Calculations on ω-Zr in P6/mmm with linear response in r²SCAN yield an electron-phonon coupling λ of 0.56. Measurements on Zr (P63/mmc) find an electron–phonon coupling constant of 0.41 (empirical value).

Calculations on rhombohedral Nb2Ti2C3Cl2 in R-3m with linear response in r²SCAN yield an electron-phonon coupling λ of 0.81.

With linear response in r²SCAN, we obtain for Pd2GeAs in Pmn21 an electron-phonon coupling λ of 0.58.

With linear response in PBEsol, we obtain for rhombohedral Be4Au3Pd in R3 an electron-phonon coupling λ of 0.51.